Calculations on YAlCO (P63mc) with GGA-PBEsol yield a Debye characteristic temperature from elastic data of 667.6 K.

Calculations on Sr2AlNbO6 (P4/mmm) with GGA-PBEsol yield a Debye characteristic temperature from elastic data of 660.7 K.

Calculations on ordered Ti0.25Hf0.75B (Pmm2) with GGA-PBEsol yield a Debye characteristic temperature from elastic data of 558.8 K.

With GGA-PBEsol, we obtain for RbAuH2 (R-3m) a Debye characteristic temperature from elastic data of 87.74 K.

With GAM, we obtain for ScCuTe2 (P-42_1m) a Debye characteristic temperature from elastic data of 149.9 K.

With GGA-PBEsol, we obtain for Cu2CdGeS2Se2 (Fmm2) a Debye characteristic temperature from elastic data of 271.0 K.

With GGA-PBEsol, we obtain for CaLa2PtAl3Ge2 (Amm2) a Debye characteristic temperature from elastic data of 329.5 K.

Calculations on TiCrSi3C5 (P3m1) with HSE06 hybrid DFT yield a Debye characteristic temperature from elastic data of 786.2 K.

With HSE06 hybrid DFT, we obtain for Y2Mn2Ga (Cmmm) a Debye characteristic temperature from elastic data of 273.2 K.

Calculations on Ba4CaSe5 (R-3m) with optB88-vdW yield a Debye characteristic temperature from elastic data of 230.1 K.

Calculations on InAl2P3 (Pmn2_1) with PET-OMAD-S (machine-learned potential) yield a Debye characteristic temperature from elastic data of 399.5 K.

With GGA-PBEsol, we obtain for BaTa2O6 (P-31m) a Debye characteristic temperature from elastic data of 309.6 K.

Calculations on CsTl2InBr4 (P2/m) with GGA-PBEsol yield a Debye characteristic temperature from elastic data of 110.2 K.

With GGA-PBEsol, we obtain for SrTiP2O8 (P-3) a Debye characteristic temperature from elastic data of 425.1 K.

Calculations on KRhO2 (P-3m1) with GGA-PBEsol yield a Debye characteristic temperature from elastic data of 451.3 K.

With GGA-PBEsol, we obtain for SrAcGaO4 (I4mm) a Debye characteristic temperature from elastic data of 408.6 K.

With PET-OMat-S (machine-learned potential), we obtain for PdPt5Ge3 (Amm2) a Debye characteristic temperature from elastic data of 174.5 K.

With HSE06 hybrid DFT, we obtain for SrCa3S4 (P4/mmm) a Debye characteristic temperature from elastic data of 421.4 K.

With MACE-MPA-0 (machine-learned potential), we obtain for AgMg4Zn (Cmmm) a Debye characteristic temperature from elastic data of 257.0 K.

With GGA-PBEsol, we obtain for CsRbK2Cl4 (P2/m) a Debye characteristic temperature from elastic data of 182.0 K.

With PET-OMat-S (machine-learned potential), we obtain for ordered Sn2.5Ge1.5C (Cm) a Debye characteristic temperature from elastic data of 287.4 K.

Calculations on Mg2HgZnTe4 (I-42m) with GGA-PBEsol yield a Debye characteristic temperature from elastic data of 172.3 K.

With GGA-PBEsol, we obtain for TaAl (P-6m2) a Debye characteristic temperature from elastic data of 395.5 K.

Calculations on B2NP (Pmc2_1) with PET-OMAD-S (machine-learned potential) yield a Debye characteristic temperature from elastic data of 1259 K.

Calculations on Ta2AuZn (P4/mmm) with GGA-PBEsol yield a Debye characteristic temperature from elastic data of 294.8 K.

Calculations on Cs2IF (P4/mmm) with GGA-PBEsol yield a Debye characteristic temperature from elastic data of 115.5 K.

Calculations on YScIn2N4 (Pmm2) with GGA-PBEsol yield a Debye characteristic temperature from elastic data of 540.2 K.

With GGA-PBEsol, we obtain for ZrInAl2 (I-4m2) a Debye characteristic temperature from elastic data of 448.7 K.

Calculations on Y2ScGaN4 (R3m) with GGA-PBEsol yield a Debye characteristic temperature from elastic data of 532.1 K.

With GGA-PBEsol, we obtain for ordered In0.5Ga0.5Se (R3m) a Debye characteristic temperature from elastic data of 228.1 K.

Calculations on Mg2Be2SSe3 (P3m1) with GGA-PBEsol yield a Debye characteristic temperature from elastic data of 305.4 K.

With GGA-PBEsol, we obtain for Ir2ZnGe (Fm-3m) a Debye characteristic temperature from elastic data of 249.0 K.